At the r2SCAN+rVV10 level, Ce2AsI2 (P-3m1) shows a sizes of spin moments (with spin-orbit coupling, Ce) of 1.02 μB and a net spin moment (with spin-orbit coupling) of 2.18 μB per formula unit. According to HSE06, SrAlIO6 (P-31c) has a computed band gap of 4.98 eV. At the r2SCAN level, NaLiHg2F6 (R-3) shows an energy above hull of 35 meV/atom, a cohesive energy of 3.04 eV/atom, a density of 7.11 g/cm³ and a formation energy with spin-orbit coupling of -2.148 eV/atom. At the r2SCAN+rVV10 level, monoclinic Gd(C2O4)Cl·3H2O (#14) shows a hole mass within layers of 25 m_e, a hole density of states mass of 9.4 m_e, an effective density of valence states at 300 K of 7.2e+20 per cm³, a distance to the next valence band of its spin of 0.00 eV and a distance to the valence top of the other spin of 0.01 eV. According to r2SCAN, monoclinic TiPN3 (#15) has a shear modulus of 142 GPa, a Young's modulus of 354 GPa, a Poisson ratio of 0.25, a density of 4.08 g/cm³, a hydrostatic bulk modulus of 230 GPa and a universal anisotropy index of 0.26. At the r2SCAN level, LuY3O6 (C2) shows a bulk modulus of 153 GPa. At the r2SCAN+rVV10 level, monoclinic KBe2GaCl6 (#15) shows a formation energy of -1.63 eV per atom. At the r2SCAN level, tetragonal Rh2PdInB (#123) shows an interband ε2 (3 eV) of 10 and an interband ε2 (5 eV) of 9.2. According to r2SCAN, orthorhombic Ta6Si5 (#72) has a mean interband ε2 from 800 to 2500 nm of 43. At the r2SCAN level, hexagonal Y3Mg7Ru (#194) shows a states at the Fermi level per eV per atom of its element (Y 4d) of 0.90 and a states at the Fermi level per eV per atom of its element (Ru 4d) of 0.30. At the r2SCAN+rVV10 shifted to the HSE06 gap level, SnC2O4 (C2/c) shows a refractive index at long wavelengths of 1.86, an electronic permittivity of 3.45, a refractive index at 589 nm of 1.90, a birefringence at long wavelengths of 0.134, a birefringence at 589 nm of 0.146 and a Abbe number of 25. According to r2SCAN, orthorhombic ordered Ba2.5Sr0.5Ag (#71) has a density of 3.99 g/cm³. At the r2SCAN level, Ca3Pd9B2As (P-3m1) shows a volume of 17.1 Å³ per atom. According to r2SCAN, NdS (Fm-3m) has a bulk modulus of 93 GPa. At the r2SCAN+rVV10 level, triclinic CuAu2F8 (#2) shows a hole mass within layers of 3.3 m_e, a hole density of states mass of 7.2 m_e, an effective density of valence states at 300 K of 4.9e+20 per cm³, a distance to the next valence band of its spin of 0.41 eV and a distance to the valence top of the other spin of 0.45 eV. According to r2SCAN, monoclinic Sr8Au2Sn (#12) has a states at the Fermi level of 0.50 per eV per atom.